* gas-phase EI fragmentation CHF2Br + e⁻ → [CHF2]⁺ + Br + 2e⁻: ωB97M-V//ωB97X-D3(BJ) thermochemical threshold at 0 K 11.51 eV
* the gas-phase dissociative electron attachment e⁻ + Zr(SiMe3)Cl3 → ZrCl3 + SiMe3⁻: r2SCAN-D4//ωB97X-D3(BJ) (remark: not checked against measurements) thermochemical threshold at 0 K 1.58 eV
* formation of the OH⁺ fragment ion via e⁻ + Pd(OH) → Pd + OH⁺ + 2e⁻ in the gas phase: CCSD(T)//ωB97X-D3(BJ) (remark: not checked against measurements) thermochemical threshold at 0 K 15.26 eV
* the gas-phase ion-pair formation e⁻ + IF6 → IF5⁺ + F⁻ + e⁻: ωB97M-V//ωB97X-D3(BJ) (remark: not checked against measurements) thermochemical threshold at 0 K 10.32 eV
* the gas-phase dissociative electron attachment e⁻ + MnOBr → MnO + Br⁻: CCSD(T)//ωB97X-D3(BJ) (remark: not checked against measurements) thermochemical threshold at 0 K -0.15 eV
* gas-phase ion-pair formation e⁻ + SiMe4 → SiMe3⁺ + CH3⁻ + e⁻: CCSD(T)//ωB97X-D3(BJ) (remark: not checked against measurements) thermochemical threshold at 0 K 10.14 eV
* the gas-phase dissociative ionization e⁻ + PtBr(CO) → PtBr + CO⁺ + 2 e⁻: ωB97M-V//ωB97X-D3(BJ) (remark: not checked against measurements) thermochemical threshold at 0 K 16.59 eV
* gas-phase ion-pair formation e⁻ + Ni(acac)2 → Ni(acac)⁺ + acac⁻ + e⁻, acac: acetylacetonato: ωB97M-V//ωB97X-D3(BJ) (remark: not checked against measurements; a ground state's spin is unsure; spin-contaminated) thermochemical threshold at 0 K 8.27 eV
* the gas-phase dissociative ionization e⁻ + ZnHMe → ZnMe⁺ + H + 2 e⁻: r2SCAN-D4//ωB97X-D3(BJ) (remark: not checked against measurements) thermochemical threshold at 0 K 10.75 eV
* gas-phase dissociative electron attachment e⁻ + Rh(hfac)(CO)2 → Rh(CO)2⁻ + hfac, hfac: hexafluoroacetylacetonato: B2GP-PLYP-D3(BJ)//ωB97X-D3(BJ) (remark: not checked against measurements) thermochemical threshold at 0 K 2.10 eV
* dissociative electron attachment to gas-phase SnF(OH) yielding Sn(OH)⁻ + F: B2GP-PLYP-D3(BJ)//ωB97X-D3(BJ) (remark: not checked against measurements) thermochemical threshold at 0 K 4.51 eV
* dissociative electron attachment to gas-phase CF2Cl2 yielding CF2Cl⁻ + Cl: B2GP-PLYP-D3(BJ)//ωB97X-D3(BJ) (remark: not checked against measurements) thermochemical threshold at 0 K 1.38 eV
* gas-phase dissociative electron attachment e⁻ + IrMe(CO)3 → Ir(CO)3⁻ + CH3: r2SCAN-D4//ωB97X-D3(BJ) (remark: not checked against measurements) thermochemical threshold at 0 K -0.15 eV
* the gas-phase dissociative electron attachment e⁻ + acnac → CH3NCCHC(O)CH3 + CH3⁻, parent molecule: the neutral radical of the 4-methylamino-3-penten-2-onato ligand: PBE0-D3(BJ)//ωB97X-D3(BJ) (remark: not checked against measurements) thermochemical threshold at 0 K 1.76 eV
* gas-phase dissociative electron attachment e⁻ + InEt2Cl → InEtCl⁻ + C2H5: ωB97M-V//ωB97X-D3(BJ) (remark: not checked against measurements) thermochemical threshold at 0 K 0.37 eV
* gas-phase ion-pair formation e⁻ + EtC≡CEt → CH3CH2CCCH2CH2⁺ (rearranged) + H⁻ + e⁻, parent molecule: 3-hexyne: r2SCAN-D4//ωB97X-D3(BJ) (remark: not checked against measurements) thermochemical threshold at 0 K 9.83 eV